Computed values

amorphous oxide with a metal composition of In:Ga:Zn = 2:1:3, O atom (bonded to 2 In, 1 Ga and 1 Zn; 2.73 Å from the defect) at an O vacancy holding one H (charge +1; as H on metal; the missing O was bonded to 4 In; nearest metals In at 2.1 Å, In at 2.2 Å, In at 2.4 Å, In at 2.7 Å and Zn at 3.0 Å); LAK on r2SCAN geometries (remark: such values missed their lab check; a learned potential made the glass); oxygen-17 quadrupolar coupling C_Q: 2.71 MHz
non-crystalline In-Zn oxide of metal composition In:Zn = 1:2, O atom (bonded to 2 In and 2 Zn at 1.92 to 2.40 Å), defect-free, quenched sample 4; r2SCAN with semicore states (remark: such values missed their lab check; a learned potential made the glass); oxygen-17 quadrupolar coupling C_Q: -2.20 MHz
amorphous oxide with a metal composition of In:Ga:Zn = 1:4:1, O atom (bonded to 1 In, 1 Ga and 1 Zn at 1.82 to 2.08 Å), defect-free, quenched sample 8; LAK on r2SCAN geometries (remark: such values missed their lab check; a learned potential made the glass); oxygen-17 quadrupolar coupling C_Q: 4.51 MHz
amorphous oxide with a metal composition of In:Ga:Zn = 10:1:1, O atom (bonded to 4 In at 2.11 to 2.48 Å), defect-free, quenched sample 7; LAK on r2SCAN geometries (remark: such values missed their lab check; a learned potential made the glass); oxygen-17 quadrupolar coupling C_Q: 1.75 MHz
non-crystalline Ga-Zn oxide of metal composition Ga:Zn = 1:2, O atom (bonded to 1 Ga and 3 Zn; 2.65 Å from the defect) at an O vacancy holding one H (charge -1; as H on metal; the missing O was bonded to 1 Ga and 2 Zn; nearest metals Zn at 1.3 Å, Zn at 2.0 Å, Ga at 2.7 Å, Ga at 3.2 Å and Ga at 3.4 Å); HSE06 on r2SCAN geometries (remark: such values missed their lab check; a learned potential made the glass; metals trap two of the electrons, and in HSE06 such forms are almost never as stable as charge +1); oxygen-17 quadrupolar coupling C_Q: -3.47 MHz
non-crystalline In-Ga oxide of metal composition In:Ga = 2:1, O atom (bonded to 2 In and 2 Ga; 3.51 Å from the defect) at an O vacancy (charge +2; the missing O was bonded to 4 In; nearest metals In at 2.2 Å, In at 2.4 Å, In at 2.6 Å, In at 2.7 Å and In at 3.5 Å); LAK on r2SCAN geometries (remark: such values missed their lab check; a learned potential made the glass); oxygen-17 quadrupolar coupling C_Q: 3.17 MHz
amorphous In-Ga oxide (In:Ga = 1:1), O atom (bonded to 1 In and 2 Ga at 1.84 to 2.10 Å), defect-free, quenched sample 7; LAK on r2SCAN geometries (remark: such values missed their lab check; a learned potential made the glass); oxygen-17 quadrupolar coupling C_Q: 4.40 MHz
low-density a-InGaZnO4 (ρ = 5.53 g/cm³), O atom (bonded to 2 In and 1 Zn; 3.45 Å from the defect) at an O vacancy with one H 3.2 Å away (charge -1; as H on metal; the missing O was bonded to 3 In and 1 Ga; the metals nearest to the vacant site are Zn at 1.4 Å, In at 1.8 Å, In at 2.3 Å, Ga at 3.0 Å and Ga at 3.5 Å); LAK on r2SCAN geometries (remark: such values missed their lab check; a learned potential made the glass; metals trap two of the electrons, and in HSE06 such forms are almost never as stable as charge +1; includes a lasting rearrangement of the glass); oxygen-17 quadrupolar coupling C_Q: 4.19 MHz
non-crystalline Ga-Zn oxide of metal composition Ga:Zn = 1:1, O atom (of a hydroxyl; neighbours Zn at 1.92 Å (which has 4 O), Zn at 2.11 Å (4 O), Zn at 2.21 Å (4 O); H at 0.976 Å; 0.98 Å from the defect) at interstitial H (charge +1; as a hydroxyl; nearest metals Zn at 2.4 Å, Zn at 2.4 Å, Zn at 2.4 Å, Zn at 2.7 Å and Ga at 2.7 Å); r²SCAN (remark: such values missed their lab check; a learned potential made the glass); oxygen-17 quadrupolar coupling C_Q: -6.02 MHz; asymmetry parameter η of the electric field gradient tensor: 0.75
amorphous oxide with a metal composition of In:Ga:Zn = 2:3:1, O atom (bonded to 1 In and 2 Ga at 1.83 to 2.13 Å) (the lower in coupling of 2 such), defect-free, quenched sample 7; r2SCAN with semicore states (remark: such values missed their lab check; a learned potential made the glass); oxygen-17 quadrupolar coupling C_Q: 4.57 MHz
non-crystalline In-Ga oxide of metal composition In:Ga = 3:1, O atom (bonded to 3 In; 1.73 Å from the defect) at interstitial H (charge +1; as a hydroxyl; nearest metals Ga at 2.4 Å, In at 2.6 Å, In at 2.7 Å, In at 2.9 Å and In at 3.1 Å); HSE06 on r2SCAN geometries (remark: such values missed their lab check; a learned potential made the glass); oxygen-17 quadrupolar coupling C_Q: 4.13 MHz
amorphous In-Zn oxide (In:Zn = 1:5), O atom (bonded to 4 Zn at 1.95 to 2.01 Å), defect-free, quenched sample 4; LAK on r2SCAN geometries (remark: such values missed their lab check; a learned potential made the glass); oxygen-17 quadrupolar coupling C_Q: -1.19 MHz